Computed values

AcPtI, Br replacing I in a sheet, 25% Br / revTPSS (remark: doubtful) / electron affinity 4.07 eV
(112̄0) CaAuP surface in P6₃/mmc, 8.5 Å film / r2SCAN / electron affinity 3.16 eV
(101) AuAlS₂ surface in P4₂/m, 16.7 Å film / mTASK / electron affinity 2.70 eV
(100) GaAs surface in P4₂/mnm, 6.9 Å film / PBEsol+D3(BJ) / electron affinity 4.27 eV; vs expt.: GaAs (F-43m): electron affinity 4 eV (single crystal, (100) face, photoemission yield spectroscopy)
(100) Zn₅S₄Te surface in I4̄, 4.3 Å film / HISS / electron affinity 3.57 eV
(010) Zn₃SeTe₂ surface in Cc, 18.8 Å film / HISS+SOC / electron affinity 3.36 eV
(010) SrLaCuTe₃ surface in P2₁/m, 6.6 Å film / PBEsol / electron affinity 3.43 eV
Hf₃Ti₂S₅Se₅ in Cm, nanosheet, 1 layer / r²SCAN+D3(BJ) / electron affinity 5.49 eV
(110) In₂AlP₃ surface in Cmc2₁, 8.0 Å film / r2SCAN / electron affinity 3.60 eV
Pb5S3Se2 in C2/m, (100) surface, 12.2 Å film / EV93 / electron affinity 3.26 eV
(101) tetragonal LaNbO₄ surface, 9.7 Å film / r²SCAN+rVV10+SOC / electron affinity 0.91 eV
1T-HfS2 in P-3m1, sheet, 2 layers / MS2 / electron affinity 5.16 eV
ThNF in R-3m, (10-10) surface, 6.9 Å film / PBEsol / electron affinity 2.72 eV
(010) RuAsSe surface in P2₁/c, 9.1 Å film / MVS / electron affinity 4.73 eV
(001) Co₄InO₈ surface in F4̄3m, 4.1 Å film / r2SCAN / electron affinity 5.76 eV
CdSe in Pmmn, (100) surface, 4.3 Å film / LDA / electron affinity 4.28 eV; vs expt.: CdSe (wurtzite, P63mc): electron affinity 4.95 eV (300 K)
UO₂F₂ in R3̄m, nanosheet, 2 layers / HISS / electron affinity 4.77 eV
(112̄0) AlBiS₂ surface in R3̄m, 5.2 Å film / r2SCAN / electron affinity 4.93 eV
(110) Rb₂PdF₃Cl surface in Amm2, 5.3 Å film / HSE06 / electron affinity 2.43 eV
ZrS₃ in P2₁/m, nanosheet, 2 layers / r²SCAN+D3(BJ) / electron affinity 4.80 eV
(010) BaV₂O₆ surface in P2₁/c, 10.6 Å film / r2SCAN / electron affinity 4.31 eV
(010) CaP₄ surface in P2₁/c, 5.2 Å film / PBEsol / electron affinity 4.65 eV
(100) BaCaCdSb₂ surface in Cmc2₁, 7.1 Å film / WC / electron affinity 3.07 eV
Ga4AlN2P3 in R3m, (11-20) surface, 3.6 Å film / r2SCAN / electron affinity 3.30 eV
(112̄0) BaNiO₃ surface in P6₃mc, 5.6 Å film / HSE12 / electron affinity 2.90 eV
(112̄0) RbAlPH surface in P6₃mc, 9.9 Å film / r²SCAN+rVV10 / electron affinity 1.69 eV
Rb2SnZn2Te4 in C2/m, (010) surface, 4.4 Å film / r2SCAN / electron affinity 2.78 eV
PbGe2F6 in C2/m, (010) surface, 10.4 Å film / OFR2 / electron affinity 2.27 eV
(100) RbCa₂Cl₅ surface in Immm, 6.3 Å film / PBEsol / electron affinity 2.25 eV
HfSeHBr in R3m, nanosheet, 3 layers / rVV10 (remark: doubtful) / electron affinity 6.21 eV
(110) Sn₂GeSi₂ surface in C2/m, 8.2 Å film, hydrogen-capped / HSEsol (remark: doubtful: this k-mesh is coarse for a metal) / electron affinity 3.20 eV
(110) rock-salt SrS surface, 10.6 Å film / HSE06 / electron affinity 1.73 eV